rhombohedral NaYCl2Br2 in R3m, no. 160 / HSE06@PBE / calculated band gap: 5.26 eV
NbVS2Se2 in P-3m1 / LDA (remark: doubtful) / K0: 56 GPa
La3Pt3InGaSn in Pm, -1.5% biaxial strain in the (100) plane / PBEsol / average volume per atom: 22.1 Å³ per atom
Hf2Zr2CN3 in P3m1, +1.5% biaxial strain in the (0001) plane / r2SCAN / a: 3.231 Å / c-axis lattice parameter: 10.92 Å / D_calc: 9.983 g/cm³ / average nearest-neighbor distance ⟨dNN⟩: 2.288 Å / distance from zirconium to the closest atom in its first coordination shell: 2.291 Å / distance from Zr to its farthest first-shell neighbor: 2.365 Å
orthorhombic MnMo5 in Cmmm, no. 65 / r2SCAN (remark: not the ground state) / vL (polycrystal): 6.065 km/s / aggregate shear-wave velocity VS: 3.157 km/s / θD from the mean sound velocity: 423.6 K
orthorhombic TiPt3Al5 in Imm2, no. 44 / OFR2 (remark: doubtful: it includes the strain energy of another functional's geometry) / E_form: -0.87 eV per atom
Zr2Ru3PtSi2Ge in Amm2 / r2SCAN / D_calc: 9.690 g/cm³ / average nearest-neighbor distance ⟨dNN⟩: 2.514 Å / a: 3.905 Å / b lattice parameter: 10.68 Å / c-axis lattice parameter: 6.649 Å / average of the 7 shortest interatomic distances from the Pt site: 2.692 Å
orthorhombic TaSnSi6C4Ge4 in Amm2, no. 38 / r2SCAN / D_calc: 5.284 g/cm³ / average nearest-neighbor distance ⟨dNN⟩: 2.056 Å / a: 6.458 Å / b lattice parameter: 7.584 Å / c-axis lattice parameter: 10.35 Å / average of the 4 shortest interatomic distances from the Ta site: 2.468 Å